First-principles data

| Formula | Space group | Case | Theory | Remark | Result |
|---|---|---|---|---|---|
| AgBiS2 | R-3m, rhombohedral | point defect Ag_Bi⁰, supercell size: 28 atoms, reference: pure elements | PBEsol+D3(BJ) | doubtful: it includes the strain energy of another functional's geometry | formation energy E_f 2.08 eV |
| cuprostibite (Cu2Sb) | - | point defect Pb_Sb, with 25% lead | r2SCAN | - | cell length a 3.998 Å; length of lattice vector c 6.145 Å; ⟨dNN⟩ (dopant site, 9-fold coordination) 2.811 Å; relative variation of the volume per atom 1.321 % |
| MgZnRh4O8 | F-43m | - | r2SCAN | doubtful: it includes the strain energy of another functional's geometry | ΔH_mix relative to MgRh2O4 (Fd-3m) and ZnRh2O4 (Fd-3m) -1.319 meV atom⁻¹ |
| Hf4SnGeSi2O16 | P-4m2, tetragonal | point defect V_O⁰ (site 3 of 4), supercell size: 24 atoms, reference: pure elements | PBEsol | doubtful: it includes the strain energy of another functional's geometry | formation energy E_f 3.52 eV |
| D019 WCo3 | - | (0001) slab, slab thickness = 4.0 Å | PBEsol | - | surface formation energy 3.01 J/m^2 |
| GeSn2SiO8 | Pmmm, orthorhombic | - | SevenNet-0 (machine-learned potential) | - | ΔHf -1.83 eV atom⁻¹ |
| GeSi5N8 | Pm, monoclinic | point defect V_N⁰ (site 3 of 8), calculated in a cell of 28 atoms | PBE | - | average displacement of first-nearest-neighbor atoms away from the defect site -0.129 Å; maximum host-atom displacement Δr_max 0.368 Å |
| SrCl2 | Pnnm, orthorhombic | (010) slab, slab thickness = 10.0 Å | PBEsol | - | surface formation energy 0.26 J/m^2 |